When CdIn2Se2S2 (space group No. 5) is calculated with DFT (PBEsol), the average electron effective mass is 0.13 mₑ. When ZrSnGe4Si2O16 (space group No. 8) is calculated with DFT (PBEsol), the average electron effective mass is 0.32 mₑ. We ran PBE+D3(BJ) on ZrSn2S6 (space group C2/m) and found that its average electron effective mass is 0.68 mₑ. We ran vdW-DF-cx on a sheet of Hf2Zr3S10 (space group C2/m) (2 layers) (remark: doubtful: differences from other cells or methods may come from unequal k-meshes, smearings or other settings) and found that its average electron effective mass is 0.50 mₑ. We ran LAK on HfZrW2N4O4 (space group P1) and found that its average electron effective mass is 0.94 mₑ. When HfZrTiSiO8 (space group Imm2) is calculated with DFT (PBEsol), the average electron effective mass is 1.24 mₑ. We ran DFT (PBEsol) on Ga4PAs2Sb (space group No. 25) (remark: doubtful: the gap is so narrow that the bands may be inverted) and found that its average electron effective mass is 0.03 mₑ. We ran r2SCAN+D3(BJ) on Sn4SeS7 (space group P3m1) and found that its average electron effective mass is 0.47 mₑ. When TiC2O6 (space group C222) is calculated with DFT (PBE), the average electron effective mass is 1.94 mₑ. When CdZnAl2Ga2O8 (space group No. 44) is calculated with DFT-LDA, the average electron effective mass is 0.27 mₑ. We ran AM05 on MgCd4HgSe3S3 (space group No. 8) and found that its average electron effective mass is 0.10 mₑ. When Zn2SeTe (space group No. 31) is calculated with DFT (PBE), the average electron effective mass is 0.09 mₑ. When ScAlO3 (space group No. 161) is calculated with DFT (PBEsol) (remark: doubtful), the average electron effective mass is 6.26 mₑ. We ran MS2 on MgZnGe2O4 (space group Pm) and found that its average electron effective mass is 0.39 mₑ. When NaLiGeTeO6 (space group R3) is calculated with DFT (PBEsol), the average electron effective mass is 0.48 mₑ. We ran DFT (PBEsol) on Hf2Sn2TeS3Se4 (space group No. 1) and found that its average electron effective mass is 0.57 mₑ.